First-principles data

PBE0-D3(BJ) on r²SCAN+rVV10 geometries run on standard-density a-SiO₂ network prepared by the bond-switch technique, one HF molecule, at one cell's bottleneck, in a ring of 7 Si and 7 O atoms, centred 2.41 Å from the nearest atom of the undisturbed glass, closest contact H to O 1.66 Å (remark: not checked against measurements; the glass is a bond-switching model) finished: overall permeation barrier along the optimal minimum-energy path (MEP) through the glass, referenced to the isolated gas species = -0.08 eV, energy barrier for diffusion along the easiest path through the glass (highest point minus lowest-energy site) = 0.34 eV
RPBE on r²SCAN+rVV10 geometries run on one Hf atom on a free-standing h-BN sheet, one layer thick, with a 21.8° grain boundary built from 5-7 dislocation cores with N-N bonds (remark: not checked against measurements; the highest hop lies on one face, not in the crossing; assumes that the spin changes freely) finished: barrier to cross the sheet from its most stable binding site = 4.67 eV
rev-vdW-DF2 run on TiO₂ (anatase, (101) surface, no adsorbates), ordered monolayer of the phosphonic acid C11H23O3P (R-PO(OH)2 → RPO3H* + H*, R = undec-10-enyl, H* on a surface anion), 5.17 molecules/nm², 2 per cell (remark: this kind of calculation missed its lab check; protons moved, so the layer isn't quite the equation's product) finished: monolayer thickness (top atom of the uncoated surface to top atom of the molecules, excluding H) = 15.5 angstrom
PBEsol ΔSCF on r²SCAN+rVV10 geometries run on p(2×2) asymmetric-dimer reconstruction of clean Si(100), C atom (in C4H10N; bonded to 2 H, N and C; one of 2 alike) of reacted Ta(NtBu)(NEt2)3 (split into C12H29N3Ta (on Si) and C4H10N (on Si)), adsorbate coverage of 0.42 per nm² (remark: its lab check passed, but had no case like this; other products may be lower) finished: E_B(C 1s) (adsorbate-free surface E_vac = 0, calibrated to one experimental line) = 290.42 eV
r²SCAN with semicore states run on amorphous oxide with a metal composition of In:Ga:Zn = 2:1:3, In atom (bonded to 6 O at 2.10 to 2.25 Å), defect-free quenched configuration #5 (remark: such values missed their lab check, which had only other elements; a learned potential made the glass) finished: C_Q(¹¹⁵In) = 139 MHz
hybrid DFT (HSE06) run on sapphire (Al₂O₃), gallium atom occupying an aluminum lattice site neighboring an oxygen vacancy (GaAl–VO), total magnetic moment 1 μB for q = -1 and 0 μB for q = -2 (remark: such values missed their lab check) finished: PL band width W(0 K) for hole capture by the -2 state = 0.63 eV
DFT (r2SCAN) run on amorphous ternary oxide containing gallium and zinc in a mole ratio of 1 to 1, Zn atom (neighbours O at 1.97, 2.03 and 2.14 Å; H at 1.55 Å; nearest metal Ga at 2.90 Å; 1.55 Å from the defect) at interstitial H (charge -1; as H on metal; nearest metals Zn at 1.6 Å, Zn at 2.2 Å, Zn at 2.4 Å, Zn at 2.8 Å and Ga at 2.8 Å) (remark: not checked against measurements; a learned potential made the glass; usually not the lowest form at this charge; includes a lasting rearrangement of the glass; without the cell's charged background, about 0.2 eV higher per unit of positive charge; with the core hole its sign may differ) finished: initial-state Zn 1s core-level binding energy shift relative to the Zn average in the defect-free film = 0.72 eV, initial-state ΔBE(Zn 1s) vs. the same atom without the defect = 0.46 eV
PBEsol on r²SCAN geometries run on PtAl2 (space group Fm-3m), Cd on Pt's site, rich limits set by the pure elements or spontaneous vacancies, ignoring other compounds (remark: not checked against measurements) finished: Cd impurity formation energy in the Pt-rich limit, referenced to bulk Cd = 3.06 eV, Cd impurity formation energy in the Al-rich limit, referenced to bulk Cd = 0.46 eV
DFT-PBEsol run on Ag at the coincidence boundary between Mo (110) and 3C-SiC (111) terminated by Si, solute coverage 1 atom per 0.84 nm², 6:5 coincidence cell, 19.5° rotation, SiC strained 2.3% and 0.2% (remark: not checked against measurements; an idealized interface, with no sites tried inside the SiC) finished: minimum segregation energy over all sites, relative to a substitutional site in bulk Mo (negative if bound) = -0.73 eV
r²SCAN on HSE06 geometries run on 2H-AlN, tantalum atom occupying an aluminum lattice site (TaAl), charge 0, spin 1, about C3v symmetry, nucleus: Al with 4 N at 1.87 to 1.91 Å, 3.31 Å from the atom with the most spin, mean of 3 alike (remark: the sign means little, as η is near 1) finished: ²⁷Al quadrupolar coupling constant = 2.60 MHz
rev-vdW-DF2 run on parallel bilayer of H-WTe2 on PtS2 midway between AbC AbA and AbC BcB stacking, site order bottom to top, uppercase = anion, coherently strained layers (remark: not checked against measurements; sensitive to the choice of valence shells) finished: energy relative to AbC AbA stacking = 13.92 meV per unit cell, distance from the top atomic plane of the lower layer to the bottom atomic plane of the upper layer = 3.267 angstrom
hybrid DFT (HSE06) run on oxygen vacancy in 4:1:1 amorphous In-Sn-Zn oxide (In:Sn:Zn cation ratio), site-averaged (remark: a learned potential made the glass; not checked against measurements; the RPA puts such levels lower in energy; some of its traps are shallow in r2SCAN, and may ionise in a larger cell; leaves out sites that trap nothing; at some sites another trap is over 1 eV lower) finished: (2+/0) thermodynamic transition level below the conduction band edge = -0.67 eV, trap depth below E_C of the (+2/0) level, after any downhill migration hop in each charge state = -0.84 eV, ε(+2/0) referenced downward from E_CBM, both charge states constrained to one site = -0.30 eV
r²SCAN+rVV10 run on 2H-MoTe2 (space group P63/mmc), Bi on Mo's site (remark: this charge state isn't settled) finished: shortest Bi–Te bond length, q = +1 = 2.92 angstrom, distance of the Bi atom from the lattice site, charge +1 = 0.16 angstrom, shortest Bi–Te bond length, q = 0 = 2.94 angstrom, distance of the Bi atom from the lattice site, charge 0 = 0.09 angstrom, shortest Bi–Te bond length, q = -1 = 2.92 angstrom, distance of the Bi atom from the lattice site, charge -1 = 0.30 angstrom
r²SCAN+rVV10 run on HfCp(NMe2)3 adsorbed on fluorinated bixbyite In2O3(111), with 3.4 bridging F per nm², intact molecule, surface coverage 0.56 nm^-2 (remark: a bond of the surface opens) finished: surface distortion energy = 1.41 eV, adsorbate contribution to the deformation energy = 1.97 eV, adsorbate-slab interaction energy, excluding deformation energies = -6.02 eV, nonlocal correlation contribution to the adsorption energy (dispersion) = -1.03 eV
HISS + one-dimensional multiphonon theory with HSE06 coupling run on 4H-SiC, beryllium atom occupying a silicon lattice site neighboring a chlorine atom occupying a carbon lattice site (BeSi–ClC), h site of C, k site of Si, net magnetization 0 μB in the +1 charge state and 1 μB in the 0 charge state, +1 charge state in a metastable structure (remark: the carrier moves to other atoms on the way, and a lower barrier may exist; near or past the s-wave limit, so it only shows fast capture; such values missed their lab check badly, and real capture can be far faster) finished: electron trapping cross-section at room temperature, direct multiphonon mechanism, trap charge +1 before capture = 9.6e-14 cm²
DFT-PBEsol run on Cu at the coherent interface of Rh(111) with Ru(0001), one solute atom per 0.75 nm², matched at 1:1 surface cells, rotated by 0°, Ru strained by -0.6% and -0.6% (remark: the same calculation in r2SCAN missed its lab check; an idealized interface, with no sites tried inside the Ru; the conductor would break within itself first) finished: Rice-Wang change in work of separation per solute atom, solute on the Ru fracture surface (negative if embrittling) = 0.18 eV